the cadmium hafnium oxide CdHfO3 (space group R3c) was studied in DFT-r2SCAN, where its binding energy of a hydrogen-like donor equals 11.56 meV, its orbital radius of a hydrogen-like donor equals 26.1 Å and its static permittivity that screens a point charge equals 23.8. Ba2AlSbO6 (space group Fm-3m) was studied in DFT-r2SCAN, where its binding energy of a hydrogen-like donor equals 17.32 meV, its orbital radius of a hydrogen-like donor equals 25.0 Å and its static permittivity that screens a point charge equals 16.5. Within DFT-r2SCAN, LuO(OH) (space group P21/m) is found to have a binding energy of a hydrogen-like donor of 35.57 meV, an orbital radius of a hydrogen-like donor of 13.1 Å and a static permittivity that screens a point charge of 15.5. Within DFT-r2SCAN, wurtzite ZnO (space group P63mc) is found to have a binding energy of a hydrogen-like donor of 35.69 meV, an orbital radius of a hydrogen-like donor of 21.8 Å and a static permittivity that screens a point charge of 9.2. Within DFT-r2SCAN, Pb8O5(AsO4)2 (space group C2/m) is found to have a binding energy of a hydrogen-like donor of 13.09 meV, an orbital radius of a hydrogen-like donor of 24.4 Å and a static permittivity that screens a point charge of 22.7. Within r²SCAN+rVV10, the barium indium gallium oxide BaInGaO4 (space group Pnma) is found to have a binding energy of a hydrogen-like donor of 13.62 meV, an orbital radius of a hydrogen-like donor of 28.1 Å and a static permittivity that screens a point charge of 18.9. Within DFT-r2SCAN, akimotoite (MgSiO3) is found to have a binding energy of a hydrogen-like donor of 86.72 meV, an orbital radius of a hydrogen-like donor of 8.9 Å and a static permittivity that screens a point charge of 9.3. the lithium hydride LiH (space group Fm-3m) was studied in DFT-r2SCAN, where its binding energy of a hydrogen-like donor equals 41.18 meV, its orbital radius of a hydrogen-like donor equals 12.3 Å and its static permittivity that screens a point charge equals 13.4. Within DFT-r2SCAN, Li6SnGe2O9 (space group Cmc21) is found to have a binding energy of a hydrogen-like donor of 222.02 meV, an orbital radius of a hydrogen-like donor of 5.0 Å and a static permittivity that screens a point charge of 6.8. otavite (CdCO3) was studied in DFT-r2SCAN, where its binding energy of a hydrogen-like donor equals 165.32 meV, its orbital radius of a hydrogen-like donor equals 5.0 Å and its static permittivity that screens a point charge equals 9.7. Within DFT-PBEsol, the sodium lutetium oxide NaLuO2 (space group C2/m) is found to have a binding energy of a hydrogen-like donor of 23.39 meV, an orbital radius of a hydrogen-like donor of 17.6 Å and a static permittivity that screens a point charge of 17.3. Within DFT-r2SCAN, Zn3(BO3)2 (space group Pnnm) is found to have a binding energy of a hydrogen-like donor of 56.95 meV, an orbital radius of a hydrogen-like donor of 11.0 Å and a static permittivity that screens a point charge of 11.5.